Simulation summary

r²SCAN predicts that V$_3$CrCoB$_4$ in Cm has a magnetic moment per atom of 0.00 Bohr magnetons per atom.
r²SCAN gives Zr$_9$N$_8$ in I4/mmm a magnetic moment per atom of 0.00 Bohr magnetons per atom.
r²SCAN gives Mn$_3$Co$_3$Ge$_2$As in P-62m a magnetic moment per atom of 1.33 Bohr magnetons per atom.
r²SCAN+D4 predicts that TiNbTe$_4$ in P2/c (remark: the magnetic order is undecided) has a magnetic moment per atom of 0.13 Bohr magnetons per atom.
r²SCAN gives BiO$_2$ in F-43m a magnetic moment per atom of 0.00 Bohr magnetons per atom.
r²SCAN+U gives W$_5$SbO$_{18}$(NO$_2$) in Cm a magnetic moment per atom of 0.00 Bohr magnetons per atom.
r²SCAN predicts that YTh$_2$N$_3$ in P-3m1 has a magnetic moment per atom of 0.00 Bohr magnetons per atom.
r²SCAN gives TlCuCdTe$_2$ in Pnma a magnetic moment per atom of 0.00 Bohr magnetons per atom.
r²SCAN+rVV10 predicts that Cu$_2$CdGeTe$_3$S in Cm has a magnetic moment per atom of 0.00 Bohr magnetons per atom.
r²SCAN gives DyAlB4 in Pbam (remark: 4f moments left out) a magnetic moment per atom of 0.00 Bohr magnetons per atom.
HSE06 predicts that KBaBiUO$_7$ in Imma has a magnetic moment per atom of 0.00 Bohr magnetons per atom.
r²SCAN+U predicts that Bi$_2$MgCo$_2$O$_8$ in C2/m has a magnetic moment per atom of 0.00 Bohr magnetons per atom.
PBEsol gives TaBi7H2 in C2/m a magnetic moment per atom of 0.00 Bohr magnetons per atom.
PBEsol gives U2Mo2C3 in C2/m a magnetic moment per atom of 0.00 Bohr magnetons per atom.
PBEsol predicts that BaPt5Si in P4/mmm has a magnetic moment per atom of 0.00 Bohr magnetons per atom.
r²SCAN predicts that Hf2CoCuSn2 in P-4m2 has a magnetic moment per atom of 0.00 Bohr magnetons per atom.